Q: What does r2SCAN give for Na2CdGe2S6 (Cc)?
A: The average Bader volume per Na atom is 10.7 Å^3, the average Bader volume per Cd atom is 19.8 Å^3, the average Bader volume per Ge atom is 12.6 Å^3 and the average Bader volume per S atom is 33.6 Å^3.

Task: estimate the r2SCAN result for BaLa2MnS5 (I4/mcm).
Answer: average Bader volume per Ba atom 26.9 Å^3, average Bader volume per La atom 20.4 Å^3, average Bader volume per Mn atom 12.9 Å^3 and average Bader volume per S atom 28.3 Å^3

Q: What does r2SCAN give for Co2HfGe (Cmcm)?
A: The average Bader volume per Co atom is 14.0 Å^3, the average Bader volume per Hf atom is 13.2 Å^3 and the average Bader volume per Ge atom is 15.6 Å^3.

Task: estimate the r2SCAN result for Cr3Ga4 (C2/m).
Answer: average Bader volume per Cr atom 12.9 Å^3 and average Bader volume per Ga atom 17.5 Å^3

Task: estimate the r2SCAN+rVV10 result for BaAuScTe3 (Pnma).
Answer: average Bader volume per Ba atom 27.4 Å^3, average Bader volume per Au atom 23.8 Å^3, average Bader volume per Sc atom 11.9 Å^3 and average Bader volume per Te atom 39.7 Å^3

Task: estimate the r2SCAN result for Ba2Au5Ga4 (Fmmm).
Answer: average Bader volume per Ba atom 27.8 Å^3, average Bader volume per Au atom 26.2 Å^3 and average Bader volume per Ga atom 17.3 Å^3

Task: estimate the r2SCAN result for SrCoIn4 (Pmma).
Answer: average Bader volume per Sr atom 20.3 Å^3, average Bader volume per Co atom 16.9 Å^3 and average Bader volume per In atom 26.0 Å^3

Q: What does r2SCAN give for AlAsTe (P213)?
A: The average Bader volume per Al atom is 7.5 Å^3, the average Bader volume per As atom is 28.4 Å^3 and the average Bader volume per Te atom is 33.2 Å^3.

Q: What does r2SCAN give for SrNi2As2 (P4/nmm)?
A: The average Bader volume per Sr atom is 16.9 Å^3, the average Bader volume per Ni atom is 13.9 Å^3 and the average Bader volume per As atom is 20.6 Å^3.

Task: estimate the r2SCAN result for HfTiFeRu (P4mm).
Answer: average Bader volume per Hf atom 13.2 Å^3, average Bader volume per Ti atom 9.8 Å^3, average Bader volume per Fe atom 16.7 Å^3 and average Bader volume per Ru atom 20.3 Å^3

Task: estimate the r2SCAN result for Mn2CoPtN (P4/mmm).
Answer: average Bader volume per Mn atom 9.6 Å^3, average Bader volume per Co atom 10.2 Å^3, average Bader volume per Pt atom 21.7 Å^3 and average Bader volume per N atom 9.0 Å^3

Task: estimate the r2SCAN result for CaNiGa4 (Cmcm).
Answer: average Bader volume per Ca atom 13.2 Å^3, average Bader volume per Ni atom 15.1 Å^3 and average Bader volume per Ga atom 18.6 Å^3

Q: What does r2SCAN+rVV10 give for titanium tetrafluoride (TiF4) (P-1)?
A: The average Bader volume per Ti atom is 6.8 Å^3 and the average Bader volume per F atom is 14.3 Å^3.

Task: estimate the r2SCAN+rVV10 result for BaAu2GeSe2S2 (C2).
Answer: average Bader volume per Ba atom 28.4 Å^3, average Bader volume per Au atom 26.6 Å^3, average Bader volume per Ge atom 14.0 Å^3, average Bader volume per Se atom 29.6 Å^3 and average Bader volume per S atom 27.1 Å^3

Q: What does r2SCAN give for Sr11Mg2Si10 (C2/m)?
A: The average Bader volume per Sr atom is 21.8 Å^3, the average Bader volume per Mg atom is 8.5 Å^3 and the average Bader volume per Si atom is 38.2 Å^3.

Task: estimate the r2SCAN result for Sr2EuNbO6 (P21/c).
Answer: average Bader volume per Sr atom 16.7 Å^3, average Bader volume per Eu atom 14.7 Å^3, average Bader volume per Nb atom 8.9 Å^3 and average Bader volume per O atom 14.5 Å^3

Task: estimate the r2SCAN result for sodium orthotellurate (Na6TeO6) (R-3).
Answer: average Bader volume per Na atom 8.8 Å^3, average Bader volume per Te atom 9.0 Å^3 and average Bader volume per O atom 17.4 Å^3

Task: estimate the r2SCAN+rVV10 result for FeTaTe4 (Pmn21).
Answer: average Bader volume per Fe atom 12.2 Å^3, average Bader volume per Ta atom 15.1 Å^3 and average Bader volume per Te atom 31.7 Å^3

Task: estimate the r2SCAN+rVV10 result for LiPb2PaS5 (Cmc21).
Answer: average Bader volume per Li atom 3.6 Å^3, average Bader volume per Pb atom 25.0 Å^3, average Bader volume per Pa atom 18.7 Å^3 and average Bader volume per S atom 29.3 Å^3

Q: What does r2SCAN give for La6Co2Zn (Immm)?
A: The average Bader volume per La atom is 29.5 Å^3, the average Bader volume per Co atom is 22.6 Å^3 and the average Bader volume per Zn atom is 31.5 Å^3.

Task: estimate the r2SCAN result for Li8Pb3 (R-3m).
Answer: average Bader volume per Li atom 4.1 Å^3 and average Bader volume per Pb atom 58.3 Å^3

Q: What does r2SCAN give for Nb2Zn2Al (Cmmm)?
A: The average Bader volume per Nb atom is 17.2 Å^3, the average Bader volume per Zn atom is 16.0 Å^3 and the average Bader volume per Al atom is 12.7 Å^3.

Task: estimate the r2SCAN result for LaPtAl5 (P4/mmm).
Answer: average Bader volume per La atom 21.5 Å^3, average Bader volume per Pt atom 40.4 Å^3 and average Bader volume per Al atom 14.9 Å^3

Q: What does r2SCAN+rVV10 give for C15H10N2O2S (Cc)?
A: The average Bader volume per C atom is 10.3 Å^3, the average Bader volume per H atom is 6.2 Å^3, the average Bader volume per O atom is 16.2 Å^3, the average Bader volume per N atom is 14.8 Å^3 and the average Bader volume per S atom is 27.4 Å^3.